Computed values

MoRh2 [Pnma]
functional: DFT (PBEsol)
density of states within about 0.4 eV of the Fermi level: 0.676 states/eV per atom

rock salt HfN [Fm-3m], Cd_Hf defect, 3.7% Cd-doped
functional: LAK
density of states within about 0.4 eV of the Fermi level: 0.262 states/eV per atom

PtNiSi2 [P21/m]
functional: hybrid DFT (HSE06)
density of states within about 0.4 eV of the Fermi level: 0.237 states/eV per atom

ScAgGa [P-6m2], Pd_Ag defect, 8.33% Pd-doped
functional: HSE12s
density of states within about 0.4 eV of the Fermi level: 0.443 states/eV per atom

Ba2CuO3 [Immm], Ce_Ba defect, site fraction 1/10
functional: DFT (PBEsol)
density of states within about 0.4 eV of the Fermi level: 0.402 states/eV per atom

Pd3Te4 [Fd-3m], S_Te defect, 12.5% S-doped
functional: hybrid DFT (HSE06)
density of states within about 0.4 eV of the Fermi level: 0.421 states/eV per atom

WMoC [Pca21]
functional: DFT (PBEsol)
density of states within about 0.4 eV of the Fermi level: 0.521 states/eV per atom

MgTiIrRh [F-43m], Pt substituting for Rh, 1 in 8
functional: HISS
density of states within about 0.4 eV of the Fermi level: 0.234 states/eV per atom

Ti3IrO [Cmcm]
functional: r²SCAN+rVV10
density of states within about 0.4 eV of the Fermi level: 0.625 states/eV per atom

Sr2AgSn5 [I4mm], neutral H_i defect, 32-atom simulation cell
functional: HISS
density of states within about 0.4 eV of the Fermi level: 0.321 states/eV per atom

1T'-TaTe2 [C2/m], La_Ta defect (site 2 of 2), 16.7% La-doped
functional: HSE06+D3(BJ)
density of states within about 0.4 eV of the Fermi level: 0.403 states/eV per atom

La5Ni2Sb [Fmmm], Bi_Sb defect, site fraction 1/4
functional: DFT (r2SCAN)
density of states within about 0.4 eV of the Fermi level: 1.117 states/eV per atom